Simulation summary

MACE-MPA-0 (machine-learned potential) run on IrMnS4 (P21/c) finished: energy of formation = -0.45 eV/atom
revTPSS run on HfTa₃N₄ (R-3m) (remark: doubtful: it includes the strain energy of another functional's geometry) finished: energy of formation = -1.16 eV/atom